Computed values

crystal  space group  case  functional  E_surf [J/m^2]
ZrS₂(001) surface  P2₁/c, monoclinic  film 6.2 angstroms in thickness  PET-MAD-S 1.6+D3(BJ) (machine-learned potential)  0.79
L12 Pt₃Zn(111) surface  -  film 4.5 angstroms in thickness  PET-OMat-S (machine-learned potential)  1.42